Relaxed structures from a DFT study of interstitial N at the Si core of the basal 90° Shockley partial in SiC (P63mc)

They can include metastable forms and reference structures, such as a clean host or a free molecule. Learned potentials proposed many of the starting structures, and made any amorphous part.

The defect in the dipole's cell (C448NSi448, charge -1), relaxed in r2SCAN:
897
Lattice="19.5527 -20.1928 -1.5565 17.7566 20.1928 1.5522 0 0 12.3107" pbc="T T T"
Si 8.972 -2.385 -0.185
C 8.886 -5.502 -0.065
C 17.589 -17.96 -0.02
Si 19.375 -17.341 -0.013
C 19.46 -15.447 -0.014
Si 15.951 -14.781 -0.021
Si 21.246 -14.826 -0.013
C 15.977 -12.892 -0.017
C 21.284 -12.924 -0.014
Si 14.21 -12.265 -0.018
Si 19.513 -12.289 -0.013
Si 24.852 -12.314 -0.018
C 14.205 -10.392 -0.016
C 19.518 -10.397 -0.011
C 24.862 -10.404 -0.011
Si 12.428 -9.785 -0.02
Si 17.74 -9.764 -0.012
Si 23.08 -9.762 -0.009
Si 28.43 -9.758 -0.011
C 12.409 -7.911 -0.022
C 17.716 -7.872 -0.009
C 23.068 -7.854 -0.004
C 28.435 -7.829 -0.002
Si 8.88 -7.352 -0.039
Si 14.168 -7.28 -0.013
Si 19.484 -7.244 -0.006
Si 24.85 -7.208 -0.001
Si 30.222 -7.186 -0.005
C 14.126 -5.403 -0.007
C 19.43 -5.355 -0.001
C 24.816 -5.302 0.006
C 30.239 -5.26 0
Si 10.641 -4.885 -0.02
Si 5.404 -4.813 -0.023
Si 15.871 -4.747 -0.002
Si 21.195 -4.713 0.001
Si 32.067 -4.674 -0.004
Si 26.602 -4.629 0.022
C 10.65 -3.054 -0.008
C 5.488 -2.927 -0.02
C 15.771 -2.856 0.007
C 21.082 -2.82 0.004
C 32.145 -2.779 -0.008
Si 13.988 -2.253 0.007
Si 3.786 -2.239 0.009
Si 19.267 -2.203 0.006
Si 24.662 -2.138 0.023
Si 30.356 -2.041 -0.005
C 13.787 -0.365 0.032
C 19.067 -0.318 0.011
C 24.427 -0.259 0.033
C 36.016 -0.301 -0.009
Si 22.598 0.345 0.025
C 26.531 -2.708 0.057
C 4.055 -0.347 0.069
Si 5.931 0.242 0.121
Si 11.993 0.23 0.073
N 28.344 0.032 1.083
Si 9.407 0.205 1.202
C 8.069 -3.027 1.362
Si 29.994 0.499 1.422
C 8.971 2.095 1.414
C 20.237 -17.98 1.529
C 22.123 -15.468 1.527
C 16.81 -15.428 1.519
Si 23.921 -14.854 1.522
Si 18.586 -14.809 1.523
C 13.328 -12.874 1.519
C 18.624 -12.912 1.525
C 23.954 -12.944 1.522
Si 16.858 -12.278 1.523
Si 22.177 -12.301 1.525
C 11.549 -10.404 1.52
C 16.859 -10.395 1.526
C 22.187 -10.402 1.528
C 27.537 -10.411 1.526
Si 9.772 -9.805 1.516
Si 15.083 -9.772 1.524
Si 20.405 -9.766 1.529
Si 25.756 -9.76 1.529
C 9.762 -7.939 1.507
C 15.06 -7.889 1.525
C 20.383 -7.868 1.533
C 25.752 -7.842 1.537
Si 11.527 -7.322 1.523
Si 16.82 -7.256 1.53
Si 22.159 -7.236 1.536
Si 27.537 -7.186 1.541
C 6.253 -5.457 1.513
C 11.505 -5.46 1.528
C 16.768 -5.371 1.536
C 22.107 -5.342 1.541
Si 8.026 -4.877 1.455
Si 13.238 -4.785 1.531
Si 18.522 -4.729 1.539
Si 23.882 -4.694 1.545
Si 29.336 -4.603 1.547
C 2.886 -2.872 1.54
C 13.165 -2.894 1.545
C 18.409 -2.836 1.544
Si 6.37 -2.359 1.525
Si 11.394 -2.309 1.527
Si 16.61 -2.217 1.548
Si 21.942 -2.189 1.546
Si 33.104 -2.158 1.524
C 1.347 -0.317 1.549
C 21.723 -0.306 1.541
C 33.389 -0.27 1.51
Si 19.917 0.322 1.546
Si 35.173 0.34 1.529
C 3.357 2.192 1.549
C 19.742 2.214 1.547
C 30.119 2.366 1.509
Si 5.184 2.795 1.543
Si 10.756 2.758 1.517
Si 16.161 2.821 1.55
Si 21.493 2.853 1.546
Si 26.718 2.946 1.548
Si 31.884 2.932 1.513
C 5.252 4.695 1.535
C 10.691 4.66 1.533
C 16.072 4.712 1.545
C 21.407 4.739 1.544
C 26.685 4.823 1.546
C 31.94 4.812 1.527
Si 7.058 5.306 1.51
Si 12.472 5.317 1.542
Si 17.844 5.353 1.544
Si 23.162 5.385 1.542
Si 28.435 5.469 1.529
C 7.078 7.227 1.529
C 12.444 7.228 1.543
C 17.799 7.249 1.543
C 23.123 7.271 1.539
C 28.426 7.334 1.533
Si 10.655 7.857 1.54
Si 16.014 7.871 1.544
Si 21.347 7.88 1.541
Si 26.653 7.918 1.536
C 10.655 9.775 1.546
C 16.005 9.765 1.545
C 21.329 9.76 1.54
C 26.643 9.781 1.531
Si 14.227 10.407 1.546
Si 19.558 10.393 1.542
Si 24.866 10.382 1.534
C 19.569 12.285 1.544
C 24.863 12.251 1.531
Si 16.035 12.932 1.548
Si 21.344 12.897 1.54
C 21.385 14.779 1.541
Si 17.885 15.45 1.549
C 27.525 -5.268 1.558
C 23.77 -2.8 1.55
C 29.334 -2.667 1.553
C 11.156 -0.419 1.594
C 16.396 -0.331 1.564
Si 3.152 0.301 1.566
Si 14.575 0.285 1.587
Si 25.302 0.391 1.587
C 14.387 2.178 1.553
C 25.007 2.268 1.556
C 14.246 12.313 1.551
C 16.089 14.825 1.551
C 18 17.346 1.554
Si 16.249 17.998 1.552
Si 27.416 -2.132 1.659
C 6.745 -0.524 1.757
C 27.186 -0.29 1.941
C 8.277 -0.527 2.471
Si 8.806 -2.357 2.905
Si 8.88 -7.339 3.041
C 8.875 -5.478 3.018
Si 10.614 -4.829 3.049
C 30.752 -0.213 2.971
Si 32.539 0.374 3.028
Si 7.944 2.719 2.972
C 7.957 4.641 3.027
C 17.575 -17.962 3.056
Si 19.366 -17.343 3.063
C 19.454 -15.449 3.063
Si 15.947 -14.784 3.059
Si 21.241 -14.826 3.064
C 15.976 -12.896 3.061
C 21.282 -12.924 3.064
Si 14.207 -12.275 3.061
Si 19.51 -12.291 3.065
Si 24.854 -12.317 3.06
C 14.206 -10.4 3.062
C 19.517 -10.399 3.067
C 24.863 -10.407 3.067
Si 12.431 -9.791 3.058
Si 17.739 -9.767 3.066
Si 23.077 -9.768 3.069
Si 28.43 -9.76 3.067
C 12.416 -7.922 3.056
C 17.714 -7.874 3.069
C 23.061 -7.863 3.075
C 28.434 -7.833 3.078
Si 14.17 -7.281 3.062
Si 19.483 -7.246 3.072
Si 24.841 -7.223 3.078
Si 30.222 -7.19 3.076
C 14.129 -5.403 3.065
C 19.427 -5.357 3.078
C 24.797 -5.329 3.087
C 30.238 -5.267 3.083
Si 5.405 -4.819 3.063
Si 15.87 -4.745 3.074
Si 21.191 -4.717 3.081
Si 26.58 -4.674 3.113
Si 32.065 -4.677 3.073
C 5.493 -2.941 3.072
C 10.573 -2.934 3.057
C 15.768 -2.852 3.084
C 21.075 -2.824 3.085
C 32.142 -2.778 3.07
Si 3.782 -2.249 3.079
Si 13.979 -2.246 3.089
Si 19.263 -2.203 3.083
Si 24.635 -2.169 3.1
Si 30.35 -2.079 3.06
C 3.974 -0.351 3.108
C 13.702 -0.364 3.144
C 19.056 -0.318 3.078
C 24.376 -0.285 3.072
C 36.012 -0.3 3.076
Si 5.766 0.239 3.145
Si 0.507 0.321 3.093
Si 17.256 0.31 3.09
Si 22.56 0.337 3.074
C 6.072 2.13 3.066
C 11.666 2.121 3.088
C 17.078 2.203 3.085
C 22.379 2.23 3.082
C 32.709 2.267 3.057
C 27.555 2.369 3.125
Si 2.49 2.828 3.09
Si 13.458 2.783 3.092
Si 18.836 2.838 3.082
Si 24.116 2.882 3.086
Si 34.486 2.873 3.066
Si 29.293 3.002 3.062
C 13.38 4.682 3.083
C 18.747 4.726 3.081
C 24.049 4.768 3.08
C 29.306 4.859 3.065
Si 9.761 5.28 3.067
Si 15.161 5.336 3.084
Si 20.509 5.366 3.079
Si 25.798 5.428 3.077
Si 31.075 5.443 3.067
C 9.759 7.208 3.077
C 15.123 7.24 3.083
C 20.465 7.257 3.078
C 25.773 7.302 3.074
Si 7.978 7.862 3.072
Si 13.333 7.864 3.084
Si 18.686 7.875 3.08
Si 23.999 7.896 3.075
Si 29.311 7.924 3.072
C 13.329 9.771 3.085
C 18.671 9.763 3.081
C 23.983 9.766 3.073
Si 11.549 10.426 3.085
Si 16.897 10.4 3.083
Si 22.211 10.386 3.077
C 16.915 12.298 3.086
C 22.214 12.268 3.078
C 11.561 12.352 3.09
Si 18.696 12.917 3.084
Si 23.987 12.867 3.07
Si 13.359 12.961 3.088
C 18.749 14.807 3.086
C 13.4 14.859 3.091
Si 20.534 15.426 3.083
Si 15.211 15.473 3.088
C 15.319 17.37 3.089
Si 18.907 17.979 3.093
C 26.476 -2.798 3.156
Si 11.823 0.221 3.189
Si 27.739 0.54 3.537
Si 8.34 0.213 4.293
C 8.056 -3.006 4.495
Si 29.919 0.526 4.456
C 8.799 2.081 4.503
C 20.232 -17.98 4.601
Si 22.038 -17.362 4.607
C 22.121 -15.467 4.601
C 16.805 -15.434 4.598
Si 23.92 -14.853 4.596
Si 18.583 -14.812 4.602
C 13.322 -12.887 4.598
C 18.622 -12.914 4.603
C 23.953 -12.943 4.598
Si 16.855 -12.282 4.602
Si 22.177 -12.301 4.603
C 11.549 -10.404 4.595
C 16.858 -10.397 4.604
C 22.186 -10.403 4.608
C 27.537 -10.414 4.603
Si 9.772 -9.806 4.589
Si 15.083 -9.772 4.601
Si 20.404 -9.767 4.607
Si 25.756 -9.762 4.608
C 9.763 -7.941 4.579
C 15.059 -7.888 4.602
C 20.383 -7.867 4.611
C 25.752 -7.844 4.616
Si 11.526 -7.32 4.585
Si 16.82 -7.255 4.607
Si 22.159 -7.235 4.614
Si 27.539 -7.193 4.625
C 6.254 -5.463 4.595
C 11.504 -5.455 4.581
C 16.766 -5.37 4.613
C 22.106 -5.341 4.622
C 27.524 -5.275 4.644
Si 8.017 -4.868 4.554
Si 13.245 -4.795 4.605
Si 18.521 -4.728 4.617
Si 23.881 -4.693 4.629
Si 29.319 -4.6 4.618
C 2.887 -2.867 4.62
C 13.181 -2.915 4.616
C 18.408 -2.835 4.623
C 23.767 -2.796 4.643
C 29.304 -2.623 4.616
Si 11.414 -2.363 4.628
Si 6.374 -2.3 4.608
Si 16.611 -2.216 4.623
Si 21.931 -2.183 4.628
Si 33.102 -2.165 4.601
C 1.362 -0.318 4.64
C 16.41 -0.33 4.629
C 21.684 -0.302 4.603
C 33.34 -0.274 4.587
Si 14.6 0.288 4.644
Si 19.893 0.323 4.615
Si 35.148 0.34 4.605
C 3.371 2.186 4.632
C 14.403 2.181 4.626
C 19.727 2.216 4.62
C 24.963 2.268 4.639
C 30.127 2.376 4.595
Si 10.687 2.685 4.601
Si 5.204 2.78 4.627
Si 16.168 2.824 4.624
Si 21.475 2.856 4.615
Si 31.882 2.93 4.601
Si 26.675 2.972 4.647
C 10.658 4.62 4.612
C 5.259 4.684 4.615
C 16.077 4.713 4.622
C 21.4 4.743 4.615
C 26.665 4.834 4.625
C 31.937 4.807 4.606
Si 7.065 5.293 4.589
Si 12.456 5.297 4.619
Si 17.846 5.354 4.621
Si 23.151 5.4 4.609
Si 28.43 5.448 4.613
C 7.081 7.219 4.606
C 12.437 7.217 4.62
C 17.801 7.25 4.62
C 23.118 7.28 4.61
C 28.426 7.32 4.611
Si 10.653 7.857 4.617
Si 16.016 7.871 4.621
Si 21.343 7.883 4.616
Si 26.652 7.914 4.609
C 10.656 9.774 4.621
C 16.005 9.766 4.622
C 21.327 9.762 4.617
C 26.643 9.777 4.605
Si 14.227 10.409 4.623
Si 19.556 10.394 4.62
Si 24.867 10.383 4.61
C 14.246 12.315 4.625
C 19.568 12.285 4.621
C 24.864 12.255 4.608
Si 16.035 12.934 4.624
Si 21.343 12.896 4.618
C 16.088 14.828 4.626
C 21.385 14.777 4.62
Si 17.885 15.452 4.625
C 17.999 17.349 4.631
Si 16.246 17.999 4.627
Si 27.333 -2.085 4.693
C 6.595 -0.404 4.687
Si 3.18 0.296 4.666
Si 25.076 0.362 4.656
C 11.027 -0.533 4.839
C 26.816 -0.255 4.88
C 9.484 -0.554 5.514
Si 8.972 -2.386 5.97
C 17.583 -17.964 6.13
Si 19.37 -17.344 6.14
C 19.458 -15.45 6.139
Si 15.938 -14.795 6.137
Si 21.244 -14.827 6.141
C 15.971 -12.902 6.139
C 21.283 -12.925 6.142
Si 14.205 -12.273 6.136
Si 19.511 -12.291 6.142
Si 24.852 -12.315 6.138
C 14.204 -10.397 6.137
C 19.518 -10.399 6.145
C 24.862 -10.406 6.146
Si 12.428 -9.785 6.134
Si 17.74 -9.766 6.142
Si 23.079 -9.763 6.147
Si 28.431 -9.765 6.145
C 12.409 -7.911 6.132
C 17.715 -7.873 6.146
Si 8.88 -7.352 6.116
Si 14.168 -7.279 6.141
Si 30.227 -7.202 6.144
C 8.886 -5.503 6.09
C 14.126 -5.402 6.148
C 30.249 -5.287 6.14
Si 10.641 -4.885 6.136
Si 5.404 -4.813 6.132
Si 32.069 -4.683 6.146
C 10.651 -3.054 6.148
C 5.488 -2.927 6.135
C 32.15 -2.781 6.137
Si 30.358 -2.099 6.131
C 36 -0.302 6.142
C 30.64 -0.213 6.065
Si 32.482 0.373 6.112
C 11.694 2.122 6.144
C 32.698 2.259 6.139
Si 7.955 2.722 6.091
Si 24.062 2.93 6.149
Si 34.478 2.866 6.148
C 7.961 4.644 6.126
C 24.029 4.802 6.146
Si 9.762 5.283 6.146
Si 31.062 5.423 6.149
C 25.766 7.32 6.147
Si 7.978 7.861 6.149
Si 29.31 7.924 6.148
C 23.98 9.77 6.15
Si 23.987 12.864 6.149
C 23.067 -7.855 6.152
C 28.438 -7.842 6.155
Si 19.483 -7.244 6.15
Si 24.85 -7.211 6.156
C 19.426 -5.354 6.156
C 24.814 -5.305 6.168
Si 15.871 -4.746 6.153
Si 21.19 -4.713 6.16
Si 26.604 -4.638 6.198
C 15.773 -2.855 6.163
C 21.07 -2.818 6.167
Si 13.989 -2.252 6.163
Si 3.787 -2.239 6.164
Si 19.259 -2.199 6.165
Si 24.622 -2.132 6.197
C 13.79 -0.364 6.188
C 4.057 -0.347 6.224
C 19.053 -0.314 6.167
C 24.206 -0.276 6.158
Si 11.995 0.23 6.229
Si 0.493 0.322 6.162
Si 17.245 0.31 6.175
Si 22.476 0.343 6.158
C 6.102 2.138 6.183
C 17.073 2.203 6.167
C 22.342 2.24 6.156
C 27.502 2.358 6.202
Si 13.471 2.795 6.157
Si 18.833 2.838 6.163
Si 29.263 2.942 6.155
C 13.386 4.689 6.158
C 18.747 4.726 6.16
C 29.292 4.821 6.151
Si 15.165 5.338 6.159
Si 20.509 5.367 6.157
Si 25.782 5.454 6.151
C 9.76 7.21 6.154
C 15.125 7.24 6.16
C 20.466 7.258 6.156
Si 13.335 7.862 6.158
Si 18.686 7.875 6.159
Si 23.993 7.901 6.15
C 13.331 9.768 6.16
C 18.671 9.763 6.159
Si 11.552 10.42 6.16
Si 16.897 10.4 6.161
Si 22.209 10.388 6.155
C 11.566 12.34 6.164
C 16.914 12.299 6.163
C 22.213 12.269 6.156
Si 18.695 12.918 6.161
Si 13.36 12.957 6.164
C 18.748 14.809 6.163
C 13.403 14.857 6.165
Si 20.534 15.429 6.161
Si 15.212 15.473 6.164
C 15.318 17.37 6.163
Si 18.908 17.98 6.173
C 26.536 -2.718 6.262
Si 5.933 0.242 6.277
Si 27.13 0.542 6.524
Si 9.407 0.205 7.358
C 8.07 -3.027 7.517
Si 8.026 -4.877 7.61
Si 25.067 0.537 7.602
C 8.971 2.096 7.569
C 20.237 -17.981 7.681
C 22.123 -15.469 7.682
C 16.812 -15.43 7.674
Si 23.921 -14.854 7.676
Si 18.587 -14.809 7.677
C 13.327 -12.873 7.674
C 18.625 -12.912 7.679
C 23.954 -12.943 7.678
Si 16.858 -12.278 7.676
Si 22.178 -12.3 7.681
C 11.549 -10.399 7.672
C 16.859 -10.394 7.678
C 22.188 -10.4 7.685
C 27.538 -10.414 7.682
Si 9.771 -9.803 7.671
Si 15.083 -9.772 7.676
Si 20.405 -9.765 7.684
Si 25.758 -9.76 7.685
C 9.762 -7.938 7.662
C 15.06 -7.888 7.678
C 20.385 -7.866 7.688
C 25.757 -7.841 7.693
Si 11.527 -7.322 7.677
Si 16.82 -7.255 7.685
Si 22.161 -7.231 7.692
Si 27.544 -7.194 7.697
C 6.253 -5.456 7.669
C 11.505 -5.461 7.684
C 16.767 -5.369 7.691
C 22.109 -5.337 7.699
C 27.549 -5.279 7.711
Si 13.238 -4.784 7.686
Si 18.521 -4.726 7.696
Si 23.882 -4.684 7.705
Si 29.376 -4.653 7.697
C 2.884 -2.872 7.694
C 13.166 -2.893 7.7
C 18.408 -2.832 7.705
C 23.76 -2.793 7.718
C 29.445 -2.761 7.697
Si 6.37 -2.359 7.68
Si 11.395 -2.309 7.683
Si 16.61 -2.216 7.706
Si 21.93 -2.179 7.709
Si 33.101 -2.167 7.683
Si 27.644 -2.104 7.743
C 11.157 -0.419 7.75
C 1.345 -0.318 7.699
C 16.399 -0.329 7.726
C 21.68 -0.297 7.714
C 33.343 -0.276 7.651
Si 3.151 0.301 7.719
Si 14.576 0.286 7.745
Si 19.894 0.325 7.713
Si 35.149 0.338 7.674
Si 29.924 0.397 7.69
C 3.356 2.192 7.702
C 14.389 2.179 7.71
C 19.728 2.218 7.705
C 30.089 2.289 7.682
C 24.896 2.394 7.698
Si 5.184 2.794 7.698
Si 10.756 2.758 7.672
Si 16.163 2.821 7.707
Si 21.474 2.86 7.702
Si 31.857 2.895 7.684
Si 26.637 3.032 7.713
C 5.251 4.694 7.69
C 10.691 4.66 7.688
C 16.074 4.712 7.701
C 21.4 4.746 7.699
C 31.923 4.784 7.687
C 26.657 4.88 7.691
Si 7.058 5.306 7.665
Si 12.473 5.317 7.697
Si 17.846 5.352 7.701
Si 23.15 5.403 7.697
Si 28.426 5.467 7.685
C 7.078 7.227 7.684
C 12.446 7.227 7.698
C 17.801 7.249 7.699
C 23.119 7.283 7.693
C 28.425 7.334 7.683
Si 10.656 7.855 7.695
Si 16.015 7.87 7.699
Si 21.343 7.884 7.696
Si 26.65 7.923 7.685
C 10.658 9.772 7.7
C 16.005 9.765 7.7
C 21.326 9.763 7.695
C 26.642 9.784 7.683
Si 14.227 10.406 7.7
Si 19.556 10.395 7.697
Si 24.864 10.383 7.689
C 14.245 12.313 7.702
C 19.568 12.286 7.699
C 24.862 12.252 7.686
Si 16.034 12.933 7.702
Si 21.343 12.898 7.695
C 16.087 14.827 7.703
C 21.385 14.78 7.696
Si 17.883 15.451 7.703
C 17.996 17.347 7.707
Si 16.242 17.998 7.703
C 28.164 -0.273 7.762
C 6.745 -0.524 7.913
C 8.278 -0.527 8.626
Si 8.806 -2.357 9.06
Si 7.944 2.718 9.127
C 17.588 -17.961 9.21
Si 19.372 -17.341 9.217
C 19.459 -15.447 9.217
Si 15.958 -14.771 9.213
Si 21.244 -14.825 9.218
C 15.983 -12.886 9.216
C 21.283 -12.923 9.219
Si 14.212 -12.267 9.212
Si 19.512 -12.289 9.219
Si 24.854 -12.315 9.215
C 14.207 -10.394 9.215
C 19.518 -10.397 9.222
C 24.864 -10.405 9.223
Si 12.431 -9.789 9.213
Si 17.74 -9.765 9.22
Si 23.081 -9.761 9.224
Si 28.431 -9.761 9.224
C 12.415 -7.92 9.211
C 17.715 -7.872 9.223
C 23.071 -7.851 9.229
C 28.438 -7.836 9.236
Si 8.879 -7.339 9.197
Si 14.17 -7.28 9.217
Si 19.484 -7.243 9.227
Si 24.853 -7.205 9.232
Si 30.228 -7.199 9.238
C 8.875 -5.478 9.173
C 14.129 -5.403 9.221
C 19.429 -5.354 9.234
C 24.824 -5.297 9.237
C 30.254 -5.285 9.25
Si 5.405 -4.819 9.218
Si 10.614 -4.83 9.204
Si 15.87 -4.745 9.23
Si 21.193 -4.711 9.238
Si 32.08 -4.692 9.235
Si 26.615 -4.624 9.235
C 5.493 -2.941 9.226
C 10.573 -2.934 9.212
C 15.768 -2.852 9.241
C 21.075 -2.818 9.248
C 32.176 -2.803 9.237
C 26.563 -2.698 9.23
Si 3.781 -2.249 9.234
Si 13.979 -2.246 9.245
Si 19.264 -2.201 9.245
Si 24.675 -2.119 9.219
Si 30.405 -2.098 9.238
C 30.795 -0.253 9.203
C 36.008 -0.301 9.218
C 24.386 -0.239 9.194
Si 0.505 0.32 9.241
Si 22.563 0.353 9.227
Si 32.544 0.361 9.215
C 6.071 2.13 9.221
C 11.667 2.121 9.244
C 17.08 2.204 9.246
C 22.359 2.243 9.243
C 32.721 2.258 9.214
C 27.495 2.447 9.228
Si 2.49 2.828 9.244
Si 13.459 2.783 9.249
Si 18.839 2.839 9.245
Si 34.491 2.87 9.221
Si 29.273 2.982 9.214
C 7.957 4.641 9.182
C 13.381 4.682 9.239
C 18.749 4.727 9.241
C 24.034 4.807 9.246
C 29.3 4.86 9.213
Si 9.761 5.28 9.222
Si 15.162 5.335 9.24
Si 20.511 5.367 9.241
Si 31.069 5.44 9.224
Si 25.782 5.469 9.231
C 9.76 7.208 9.233
C 15.124 7.239 9.239
C 20.467 7.258 9.237
C 25.766 7.331 9.226
Si 7.978 7.861 9.227
Si 13.335 7.863 9.239
Si 18.687 7.875 9.237
Si 23.992 7.905 9.233
Si 29.312 7.929 9.223
C 13.331 9.769 9.24
C 18.671 9.763 9.237
C 23.978 9.772 9.23
Si 11.551 10.423 9.24
Si 16.897 10.4 9.238
Si 22.208 10.39 9.233
C 11.563 12.346 9.246
C 16.913 12.298 9.24
C 22.212 12.27 9.233
Si 18.695 12.918 9.239
Si 23.986 12.868 9.226
Si 13.36 12.956 9.242
C 18.747 14.808 9.241
C 13.403 14.854 9.242
Si 20.533 15.427 9.238
Si 15.212 15.472 9.243
C 15.318 17.369 9.242
Si 18.904 17.979 9.247
C 3.972 -0.351 9.262
C 13.702 -0.364 9.301
C 19.064 -0.316 9.255
Si 5.765 0.239 9.3
Si 11.823 0.221 9.345
Si 17.259 0.311 9.257
Si 24.076 2.933 9.252
Si 27.879 0.625 9.35
Si 8.339 0.213 10.448
Si 9.772 -9.805 10.747
C 9.763 -7.941 10.735
Si 11.525 -7.32 10.742
C 11.504 -5.455 10.737
Si 8.017 -4.867 10.709
C 8.055 -3.006 10.651
C 33.393 -0.279 10.745
C 26.92 -0.213 10.722
Si 29.92 0.614 10.679
C 8.798 2.081 10.658
C 30.171 2.461 10.734
Si 31.91 2.958 10.748
Si 7.065 5.293 10.744
C 20.236 -17.978 10.758
C 22.123 -15.466 10.757
C 16.817 -15.424 10.752
Si 23.921 -14.852 10.752
Si 18.59 -14.807 10.757
C 13.331 -12.864 10.752
C 18.627 -12.91 10.758
C 23.954 -12.942 10.754
Si 16.86 -12.275 10.756
Si 22.178 -12.299 10.758
C 11.549 -10.4 10.752
C 16.859 -10.392 10.759
C 22.188 -10.399 10.762
C 27.537 -10.412 10.759
Si 15.083 -9.77 10.756
Si 20.406 -9.764 10.761
Si 25.758 -9.757 10.762
C 15.059 -7.886 10.758
C 20.387 -7.863 10.765
C 25.756 -7.836 10.77
Si 16.82 -7.255 10.763
Si 22.164 -7.228 10.768
Si 27.54 -7.179 10.772
C 6.253 -5.462 10.75
C 16.767 -5.37 10.768
C 22.118 -5.332 10.774
C 27.529 -5.25 10.783
Si 13.245 -4.796 10.76
Si 18.521 -4.728 10.773
Si 23.895 -4.675 10.775
Si 29.331 -4.585 10.776
C 2.887 -2.866 10.775
C 13.179 -2.915 10.772
C 18.408 -2.836 10.78
C 23.802 -2.772 10.775
C 29.331 -2.61 10.771
Si 11.413 -2.363 10.783
Si 6.373 -2.3 10.763
Si 16.611 -2.218 10.78
Si 21.958 -2.18 10.779
Si 33.117 -2.166 10.768
Si 27.392 -2.049 10.803
C 6.594 -0.404 10.842
C 1.36 -0.318 10.792
C 16.41 -0.331 10.789
C 21.752 -0.296 10.787
Si 3.179 0.296 10.819
Si 14.6 0.287 10.802
Si 19.927 0.324 10.788
Si 35.171 0.339 10.76
Si 25.182 0.401 10.759
C 3.371 2.187 10.787
C 14.404 2.181 10.783
C 19.74 2.216 10.786
C 24.974 2.291 10.77
Si 10.686 2.685 10.756
Si 5.204 2.78 10.782
Si 16.17 2.824 10.783
Si 21.488 2.854 10.787
Si 26.659 3.043 10.754
C 10.658 4.62 10.767
C 5.259 4.685 10.77
C 16.077 4.714 10.779
C 21.406 4.742 10.782
C 31.956 4.832 10.761
C 26.661 4.887 10.763
Si 12.456 5.297 10.774
Si 17.847 5.354 10.779
Si 23.157 5.401 10.786
Si 28.433 5.474 10.756
C 7.081 7.219 10.762
C 12.437 7.217 10.775
C 17.802 7.25 10.777
C 23.121 7.281 10.778
C 28.428 7.34 10.762
Si 10.654 7.857 10.773
Si 16.016 7.871 10.777
Si 21.345 7.883 10.776
Si 26.651 7.92 10.768
C 10.657 9.774 10.778
C 16.005 9.766 10.777
C 21.327 9.763 10.773
C 26.641 9.781 10.764
Si 14.227 10.408 10.779
Si 19.556 10.394 10.776
Si 24.866 10.385 10.767
C 14.245 12.314 10.782
C 19.567 12.285 10.777
C 24.863 12.257 10.764
Si 16.034 12.933 10.78
Si 21.342 12.897 10.774
C 16.087 14.827 10.781
C 21.384 14.778 10.775
Si 17.884 15.452 10.781
C 17.998 17.349 10.786
Si 16.245 17.997 10.783
C 11.026 -0.533 10.994
C 9.483 -0.554 11.669
Si 27.974 0.712 11.902
C 30.802 -0.195 12.235
Si 7.955 2.722 12.246
Si 0.501 0.323 12.32
Si 17.252 0.309 12.33
Si 32.559 0.377 12.27
C 6.102 2.139 12.338
C 11.693 2.122 12.299
C 17.078 2.202 12.324
C 22.388 2.234 12.324
C 32.727 2.274 12.29
C 27.537 2.466 12.261
Si 2.487 2.832 12.319
Si 13.47 2.795 12.312
Si 18.839 2.836 12.322
Si 24.125 2.884 12.324
Si 34.496 2.876 12.301
Si 29.305 3.03 12.27
C 7.96 4.644 12.282
C 13.385 4.689 12.314
C 18.748 4.725 12.318
C 24.054 4.771 12.32
C 29.312 4.886 12.3
Si 9.761 5.283 12.302
Si 15.164 5.339 12.315
Si 20.511 5.365 12.317
Si 25.8 5.44 12.32
Si 31.082 5.455 12.298
C 9.76 7.211 12.31
C 15.124 7.241 12.315
C 20.466 7.256 12.314
C 25.773 7.312 12.313
Si 7.978 7.862 12.305
Si 13.335 7.863 12.313
Si 18.686 7.875 12.315
Si 23.999 7.899 12.313
Si 29.313 7.929 12.304
C 13.331 9.769 12.316
C 18.671 9.763 12.315
C 23.982 9.768 12.308
Si 11.551 10.422 12.32
Si 16.897 10.4 12.317
Si 22.211 10.387 12.311
C 11.566 12.342 12.329
C 16.914 12.298 12.318
C 22.214 12.268 12.311
Si 18.695 12.918 12.317
Si 23.988 12.865 12.305
Si 13.362 12.956 12.325
C 18.748 14.808 12.319
C 13.407 14.851 12.329
Si 20.534 15.429 12.317
Si 15.215 15.47 12.324
C 15.328 17.365 12.326
Si 18.908 17.98 12.328
